{"compound": "gas-phase dissociation InH(NMe2) → InH + NMe2", "method": "B2GP-PLYP-D3(BJ)//ωB97X-D3(BJ)", "remark": "not checked against measurements", "bond dissociation energy at 0 K [eV]": 1.12}
{"compound": "the gas-phase dissociation CrH → Cr + H", "method": "CCSD(T)//ωB97X-D3(BJ)", "remark": "not checked against measurements", "bond dissociation energy at 0 K [eV]": 2.22}
{"compound": "gas-phase dissociation ZnEtI → ZnI + C2H5", "method": "r2SCAN-D4//ωB97X-D3(BJ)", "remark": "not checked against measurements", "bond dissociation energy at 0 K [eV]": 2.59}
{"compound": "gas-phase dissociation Ru(EtCp)Me(CO)2 → Ru(EtCp)(CO)2 + CH3", "method": "r2SCAN-D4//ωB97X-D3(BJ)", "remark": "not checked against measurements", "bond dissociation energy at 0 K [eV]": 2.15}